Simulation summary

Within r2SCAN, Sc2ZrGa [P4/mmm] is found to have a number of electrons in occupied 4p states per Ga atom of 2.5 and an occupied Ga 4p band centre relative to E_F of -2.36 eV.
La2NiCuZn4 [Amm2] was studied in r2SCAN, where its number of electrons in occupied 3d states per Cu atom equals 9.7, its occupied Cu 3d band centre relative to E_F equals -3.57 eV, its number of electrons in occupied 3d states per Zn atom equals 9.9 and its occupied Zn 3d band centre relative to E_F equals -7.36 eV.